First-principles data

Calculations on the B–vacancy complex (BSi–VN) in beta-silicon nitride [P63/m] (charge -1, spin 1/2, on the N site with 3 Si at a mean 1.73 Å, about Cs symmetry, nucleus: N with 3 Si at 1.71 to 1.81 Å, 1.81 Å from the atom with the most spin, mean of 2 alike) with r²SCAN on HSE06 geometries (remark: this charge is never the stable one) yield an e²Qq/h (¹⁴N) of -2.23 MHz and a spin density integrated over the atom's Voronoi cell of 0.012 electrons.
With r²SCAN on HSE06 geometries, we obtain for the Al–vacancy complex (AlGa–VGa) in gallium nitride (charge -2, spin 1/2, about C1 symmetry, nucleus: N with 3 Ga at 1.92 to 1.93 Å, with the most spin) an e²Qq/h (¹⁴N) of 3.58 MHz and a spin density integrated over the atom's Voronoi cell of 0.788 electrons.
With r²SCAN on HSE06 geometries, we obtain for an O-site vacancy (VO) in sinoite (disilicon dinitride oxide) (charge -1, spin 1/2, about C1 symmetry, nucleus: N with 3 Si at 1.71 to 1.83 Å, 3.52 Å from the atom with the most spin) an e²Qq/h (¹⁴N) of -2.16 MHz and a spin density integrated over the atom's Voronoi cell of 0.044 electrons.
With r²SCAN on HSE06 geometries, we obtain for the C–vacancy complex (CN–VN) in aluminum nitride (charge +3, spin 1/2, about Cs symmetry, nucleus: N with 4 Al at 1.80 to 1.92 Å, 3.1 Å from the atom with the most spin, mean of 2 alike) an e²Qq/h (¹⁴N) of -0.43 MHz and a spin density integrated over the atom's Voronoi cell of 0.015 electrons.